First-principles data

crystal; space group; method; formation enthalpy [eV atom⁻¹]
SrCaOs6Pt2Sb24; R-3; r2SCAN meta-GGA; -0.32
SnMo2O8; P213; r2SCAN meta-GGA; -1.98